Computed values

compound; symmetry; theory; computed energy band gap [eV]
GaAl4P4Sb; C2; r²SCAN+D3(BJ); 0.99
Hf2Ti2N3; #12; HSE06 hybrid DFT; 0.00
Zr3SnO8; #71; HSE06 hybrid DFT; 4.31
PdCu4; #87; DFT (PBEsol); 0.00